First-principles data

compound; case; functional; remark; energy difference from the polar Pca2_1 phase, E − E(Pca2_1) [meV per formula unit]
tetragonal P42/nmc ZrO2 with Al substituting 6.25% of the cation sites and Cl substituting 3.12% of the anion sites; stress-free, one quasi-random Zr30Al2O62Cl2 cell; DFT-PBEsol; the same calculation in r2SCAN+rVV10 missed its lab check; 4.3
tetragonal P42/nmc HfO2 with Sc and V substituting 3.12% and 3.12% of the cations, respectively; stress-free, one quasi-random Hf30ScVO64 cell; DFT (LDA); the same calculation in r2SCAN+rVV10 missed its lab check; 38.1
Ba-Nb co-doped Pbcn Hf0.5Zr0.5O2 (6.25 cat.% Ba, 12.5 cat.% Nb); stress-free, one quasi-random Hf13Zr13Nb4Ba2O64 cell; r2SCAN+rVV10; not checked against measurements; 14.0
tetragonal (P42/nmc) HfO2 with N on 1.56% of the anion sites and H on 1.56% of the anion sites; stress-free, Hf32O62NH cell; DFT-PBEsol; the same calculation in r2SCAN+rVV10 missed its lab check; 72.5
antipolar Pbca phase of ZrO2 with 1.56% of anion sites occupied by C and 1.56% of O sites left vacant for charge compensation; stress-free, Zr32CO62 cell; HSE06 on r2SCAN+rVV10 geometries; not checked against measurements; -3.8
monoclinic HfO2, space group P21/c, doped with silver (6.25% of cation sites) and containing 4.69% compensating oxygen vacancies; stress-free, one quasi-random Hf30Ag2O61 cell; DFT-PBEsol; not checked against measurements; -53.0
monoclinic Hf0.75Zr0.25O2, space group P21/c, doped with barium (3.12% of cation sites) and containing 1.56% compensating oxygen vacancies; stress-free, one quasi-random Hf23Zr8BaO63 cell; r2SCAN+rVV10; not checked against measurements; -25.7